Simulation summary

ZrTeS4 (Pmn2_1) | r²SCAN+rVV10 | conduction-band mass along the layers: 0.37 m₀ | m*_DOS (electrons): 0.96 m₀ | conduction-band effective DOS at room temperature: 2.4e+19 cm⁻³ | energy separation between the two lowest conduction bands: 0.00 eV | hole eff. mass: 0.63 m₀ | in-plane hole mass: 0.43 m₀
molybdenum difluoride dioxide (Cmcm) | r²SCAN+rVV10 | conduction-band mass along the layers: 0.67 m₀ | m*_DOS (electrons): 5.1 m₀ | conduction-band effective DOS at room temperature: 2.9e+20 cm⁻³ | energy separation between the two lowest conduction bands: 0.00 eV | hole eff. mass: 1.8 m₀ | in-plane hole mass: 1.2 m₀
silicon monoselenide (Cmc2_1) | r²SCAN+rVV10 | conduction-band mass along the layers: 0.30 m₀ | m*_DOS (electrons): 0.59 m₀ | conduction-band effective DOS at room temperature: 1.1e+19 cm⁻³ | energy separation between the two lowest conduction bands: 1.25 eV | hole eff. mass: 0.95 m₀ | in-plane hole mass: 0.94 m₀
Fr2LiAlP2 (Ibam) | r²SCAN+rVV10 | conduction-band mass along the layers: 0.24 m₀ | m*_DOS (electrons): 0.27 m₀ | conduction-band effective DOS at room temperature: 3.5e+18 cm⁻³ | energy separation between the two lowest conduction bands: 0.05 eV | hole eff. mass: 2.6 m₀ | in-plane hole mass: 1.7 m₀
In2(C2O4)(SeO3)2·4H2O (P-1) | r²SCAN+rVV10 | conduction-band mass along the layers: 9.9 m₀ | m*_DOS (electrons): 6.9 m₀ | conduction-band effective DOS at room temperature: 4.5e+20 cm⁻³ | energy separation between the two lowest conduction bands: 0.81 eV | hole eff. mass: 2.5 m₀ | in-plane hole mass: 4.1 m₀
YI2F (Immm) | r²SCAN+rVV10 | conduction-band mass along the layers: 0.53 m₀ | m*_DOS (electrons): 1.1 m₀ | conduction-band effective DOS at room temperature: 2.9e+19 cm⁻³ | energy separation between the two lowest conduction bands: 1.53 eV | hole eff. mass: 1.2 m₀ | in-plane hole mass: 0.89 m₀
HTeO3 (Pna2_1) | r²SCAN+rVV10 | conduction-band mass along the layers: 4.0 m₀ | m*_DOS (electrons): 8.6 m₀ | conduction-band effective DOS at room temperature: 6.3e+20 cm⁻³ | energy separation between the two lowest conduction bands: 0.00 eV | hole eff. mass: 2.3 m₀ | in-plane hole mass: 2.0 m₀
AuCrO4 (P21/m) | r²SCAN+U | conduction-band mass along the layers: 0.41 m₀ | m*_DOS (electrons): 8.4 m₀ | conduction-band effective DOS at room temperature: 6.1e+20 cm⁻³ | energy separation to the next conduction band of the same spin: 0.00 eV | hole eff. mass: 0.60 m₀ | in-plane hole mass: 0.40 m₀
antimony selenide (C2/m) | r²SCAN+rVV10 | conduction-band mass along the layers: 0.16 m₀ | m*_DOS (electrons): 0.38 m₀ | conduction-band effective DOS at room temperature: 5.8e+18 cm⁻³ | energy separation between the two lowest conduction bands: 0.52 eV | hole eff. mass: 0.44 m₀ | in-plane hole mass: 0.40 m₀
MnGa2Cl8 (Pc) | r²SCAN+U+rVV10 | conduction-band mass along the layers: 1.1 m₀ | m*_DOS (electrons): 1.2 m₀ | conduction-band effective DOS at room temperature: 3.4e+19 cm⁻³ | energy separation to the next conduction band of the same spin: 0.00 eV | energy of the opposite-spin conduction band minimum above the CBM: 0.00 eV | hole eff. mass: 15 m₀
Zn2(TeO3)Br2 (Pccn) | r²SCAN+rVV10 | conduction-band mass along the layers: 6.4 m₀ | m*_DOS (electrons): 8.2 m₀ | conduction-band effective DOS at room temperature: 5.9e+20 cm⁻³ | energy separation between the two lowest conduction bands: 0.00 eV | hole eff. mass: 7.3 m₀ | in-plane hole mass: 12 m₀
CuTaPS5 (P-1) | r²SCAN+rVV10 | conduction-band mass along the layers: 1.1 m₀ | m*_DOS (electrons): 1.8 m₀ | conduction-band effective DOS at room temperature: 6.2e+19 cm⁻³ | energy separation between the two lowest conduction bands: 0.04 eV | hole eff. mass: 3.0 m₀ | in-plane hole mass: 5.6 m₀
NaAgCl4 (P2_1/c) | r²SCAN+rVV10 | conduction-band mass along the layers: 2.0 m₀ | m*_DOS (electrons): 1.8 m₀ | conduction-band effective DOS at room temperature: 6.2e+19 cm⁻³ | energy separation between the two lowest conduction bands: 0.34 eV | hole eff. mass: 3.1 m₀ | in-plane hole mass: 3.5 m₀
MnC6N2H4Br2 (P2_1) | r²SCAN+rVV10 | conduction-band mass along the layers: 5.7 m₀ | m*_DOS (electrons): 5.4 m₀ | conduction-band effective DOS at room temperature: 3.2e+20 cm⁻³ | energy separation to the next conduction band of the same spin: 0.00 eV | hole eff. mass: 2.1 m₀ | in-plane hole mass: 1.4 m₀
SiSeS (P2_1/c) | r²SCAN+rVV10 | conduction-band mass along the layers: 0.80 m₀ | m*_DOS (electrons): 2.5 m₀ | conduction-band effective DOS at room temperature: 9.8e+19 cm⁻³ | energy separation between the two lowest conduction bands: 0.00 eV | hole eff. mass: 2.6 m₀ | in-plane hole mass: 2.5 m₀
C14H9CuNO5 (P2_1) | r²SCAN+rVV10 | conduction-band mass along the layers: 24 m₀ | m*_DOS (electrons): 7.3 m₀ | conduction-band effective DOS at room temperature: 5e+20 cm⁻³ | energy separation to the next conduction band of the same spin: 0.00 eV | energy of the opposite-spin conduction band minimum above the CBM: 0.46 eV | m_h* (DOS): 14 m₀
CaSO4·2H2O (C2/c) | r²SCAN+rVV10 | conduction-band mass along the layers: 0.55 m₀ | m*_DOS (electrons): 0.55 m₀ | conduction-band effective DOS at room temperature: 1e+19 cm⁻³ | energy separation between the two lowest conduction bands: 1.60 eV | hole eff. mass: 8.0 m₀ | in-plane hole mass: 5.6 m₀
TlIrCl6 (C2) | r²SCAN+rVV10 | conduction-band mass along the layers: 2.1 m₀ | m*_DOS (electrons): 1.6 m₀ | conduction-band effective DOS at room temperature: 5.1e+19 cm⁻³ | energy separation between the two lowest conduction bands: 1.19 eV | hole eff. mass: 1.9 m₀ | in-plane hole mass: 1.8 m₀
AgHBr (Fmmm) | r²SCAN+rVV10 | conduction-band mass along the layers: 0.91 m₀ | m*_DOS (electrons): 0.95 m₀ | conduction-band effective DOS at room temperature: 2.3e+19 cm⁻³ | energy separation between the two lowest conduction bands: 2.72 eV | hole eff. mass: 3.0 m₀ | in-plane hole mass: 2.7 m₀
MgPuBr4 (P2/m) | r²SCAN+rVV10 | conduction-band mass along the layers: 0.44 m₀ | m*_DOS (electrons): 0.42 m₀ | conduction-band effective DOS at room temperature: 6.8e+18 cm⁻³ | energy separation to the next conduction band of the same spin: 0.40 eV | energy of the opposite-spin conduction band minimum above the CBM: 0.71 eV | hole eff. mass: 10 m₀
MgGeBr4 (C2/m) | r²SCAN+rVV10 | conduction-band mass along the layers: 0.36 m₀ | m*_DOS (electrons): 0.67 m₀ | conduction-band effective DOS at room temperature: 1.4e+19 cm⁻³ | energy separation between the two lowest conduction bands: 0.86 eV | hole eff. mass: 0.97 m₀ | in-plane hole mass: 0.84 m₀
BiZnO2I (P2_1/m) | r²SCAN+rVV10 | conduction-band mass along the layers: 1.0 m₀ | m*_DOS (electrons): 1.5 m₀ | conduction-band effective DOS at room temperature: 4.6e+19 cm⁻³ | energy separation between the two lowest conduction bands: 0.30 eV | hole eff. mass: 1.2 m₀ | in-plane hole mass: 0.84 m₀
NiBrCl2 (P-1) | r²SCAN+U+rVV10 | conduction-band mass along the layers: 0.66 m₀ | m*_DOS (electrons): 2.4 m₀ | conduction-band effective DOS at room temperature: 9.6e+19 cm⁻³ | energy separation to the next conduction band of the same spin: 0.75 eV | energy of the opposite-spin conduction band minimum above the CBM: 0.01 eV | hole eff. mass: 3.2 m₀
Pb2CdO2Cl2 (C2/m) | r²SCAN+rVV10 | conduction-band mass along the layers: 0.41 m₀ | m*_DOS (electrons): 0.87 m₀ | conduction-band effective DOS at room temperature: 2e+19 cm⁻³ | energy separation between the two lowest conduction bands: 0.52 eV | hole eff. mass: 1.6 m₀ | in-plane hole mass: 1.5 m₀